First-principles data

## In3PAsSb [P3m1, No. 156], (11-20) face, 6.5 Å film
HSE03 results
calculated E_g (direct): 0.964 eV

## Ag2CuSn [Pmn21], (100) surface, 4.6 Å film
PBEsol results
γ_surf: 0.85 J m-2